Calculated properties

tetragonal ordered VMn₂Ge₀.₅Si₀.₅ (P4/mmm) by PET-OMat-S (machine-learned potential) → lowest ω_opt(Γ) (< 0 if imaginary) 168.8 cm⁻¹